First-principles data

rearranged form of bare monoclinic HfO2(001), then modified (added HCl: 8.5 per nm²), recoil ejection of HCl from the surface, E_recoil = 0.1816 eV applied to HCl as a whole along the outward surface normal, no covalent bond to the surface, Cl outermost, 1.06 nm² surface cell, 0 K, one trajectory | r2SCAN molecular dynamics | ΔE_pot at 52.3 fs 0.02 eV | ΔE_pot at 110.8 fs 0.06 eV
the reactant complex of the gas-phase oxidative addition NbCp(CO)3 + SiH2Cl2 → Nb(SiH2Cl)CpCl(CO)3, singlet | ωB97X-D3(BJ) | bond order (Mayer) of the additional C···H bonding interaction between the reactants 0.13 | q_Hirshfeld (first reactant fragment) 0.20 e
chlorine-covered α-cristobalite SiO₂(101) at 4.9 Cl atoms/nm², etch step (*O)2SiCl2 + HCl(g) + H2O(g) → (*O)SiCl3 + *OH + H2O(g) (HCl breaking the Si-O back bond, with H2O as the proton's relay; once the site has reacted with 1 HCl), 1.63 nm² surface cell | RPBE//r2SCAN+rVV10 (remark: not checked against measurements; a better way to the gas may need less) | energy required to desorb the volatile reaction product 0.07 eV
hydroxylated wurtzite ZnO(0001) (5.6 bridging OH/nm²), F atom (bonded to Mo, and to Zn of the surface) of intact adsorbed MoF6, 0.92 nm⁻² coverage | r2SCAN ΔSCF on r2SCAN+rVV10 geometries (remark: not checked against measurements; the slab has an unscreened polarization field; partly dissociated, with a bond stretched by over 18%; a bond of the surface opens) | F 1s binding energy shift relative to F bonded to Mo in gas-phase MoF₆ -5.92 eV | initial-state contribution to the fluorine 1s chemical shift from fluorine bonded to molybdenum in MoF₆ vapour -4.61 eV | core-hole screening part of the F 1s CLS relative to F bonded to Mo in an isolated MoF₆ molecule -1.31 eV